DFT results

GGA-PBE run on ZrSi2N4 in Pm, -2.4% [010] uniaxial strain finished: longest Zr bond length in the first coordination shell = 2.125 angstrom, mean transverse normal strain = 0.449 %
GGA-PBE run on Mo3Ni in Pm-3m, on the lattice of Fe3Ni finished: calculated band gap = 0.00 eV
GGA-PBE run on hafnium zirconium oxide Hf3ZrO8 in P-42m, +2% [001] uniaxial strain finished: average volume per atom = 11.4 Å3/atom
HSE06@PBE run on zinc metastannate (ZnSnO3) in R32, R32 starting configuration finished: calculated band gap = 3.00 eV [experiment: ZnSnO3 (phase not stated): band gap 3.5 eV (1e+20 carriers per cm³)]
rSCAN run on ScTaFe3Pt3 in P-4m2 finished: total magnetic moment per atom = 0.73 μ_B/atom
r²SCAN run on InGaS3 in R3c, +1.5% biaxial strain in the (0001) plane finished: average volume per atom = 20.6 Å3/atom
GGA-PBEsol run on silica (SiO2) in C2, -2% [010] uniaxial strain (remark: doubtful) finished: hole effective mass mh* harmonically averaged over directions = 4.574 m0
PET-OMAD-S+D3(BJ) (machine-learned potential) run on Hf3TiS8 in P2/m finished: formation energy from the elements = -1.64 eV per atom
GGA-PBEsol run on hafnium tungsten oxide HfWO4 in Pc finished: average volume per atom = 10.8 Å3/atom
optB88-vdW run on In4SeS3 in P-3m1, P-3m1 order with 17% unlike pairs (remark: doubtful: it includes the strain energy of another functional's geometry) finished: formation energy from the elements = -0.58 eV per atom
MACE-MPA-0 (machine-learned potential) run on yttrium tantalate (YTaO4) in C2/m (remark: without LO-TO splitting) finished: highest phonon wavenumber at q = 0 (without LO–TO splitting) = 812 cm⁻¹ [experiment: YTaO4 (M fergusonite (monoclinic)): highest zone-centre phonon 825 cm⁻¹ (Raman-active modes only, Raman spectroscopy)]
GGA-PBEsol run on strontium fluoride (SrF2) in Pnma finished: average electron effective mass = 0.48 m0
rev-vdW-DF2 run on ScGe2SbSe5 in P3m1 finished: average volume per atom = 24.1 Å3/atom
GGA-PBEsol run on Sn2Ge2TeO in P4mm finished: calculated band gap = 0.00 eV
rev-vdW-DF2 run on Au4N3Br2Cl in C2, +1.5% [100] uniaxial strain (remark: doubtful) finished: D(E) averaged from about 0.2 eV below to about 0.2 eV above EF = 0.249 states/eV per atom
PBE0@PBE run on Ga2PBr in R3m, at the lattice parameters of Ga2PCl finished: calculated lowest direct bandgap = 2.410 eV
GGA-PBE run on scandium vanadium carbide ScVC2 in R-3m finished: average volume per atom = 10.5 Å3/atom
GGA-PBE run on zirconium tungsten molybdenum nitride ZrWMo2N4 in P-3m1, under biaxial strain of +1.2% in the (0001) plane finished: D(E) averaged from about 0.2 eV below to about 0.2 eV above EF = 0.404 states/eV per atom, E_strain = 5.343 meV per atom, half-trace of the in-plane stress tensor (compression negative) = 6.974 GPa
PBE0@PBE run on SnGeSi2O8 in Pmmm, +1% biaxial strain in the (001) plane finished: calculated lowest direct bandgap = 4.511 eV
HSE06@PBE run on Ga2AsP in Cm, +1% [001] uniaxial strain finished: calculated band gap = 1.85 eV [experiment: unstrained GaP0.5As0.5 (alloy, F-43m): band gap 2.05 eV]
GGA-PBE run on GeSiO4 in P2_1, under biaxial strain of -0.75% in the (001) plane finished: longest Ge bond length in the first coordination shell = 1.768 angstrom, out-of-plane strain ε⊥ for the (001) orientation = 0.139 %
MS2 run on AlGaPSb in P3m1, under +3.38% shear between [1-100] and [0001] finished: E_strain = 2.727 meV per atom, tangential stress = 1.044 GPa
r²SCAN run on C3Si2 in R3m, under biaxial strain of +0.5% in the (0001) plane finished: calculated band gap = 0.63 eV
GGA-PBE run on Nb2TiCN2 in P-3m1 finished: ρλ product along [001] = 6.877 10⁻¹⁶ Ω m²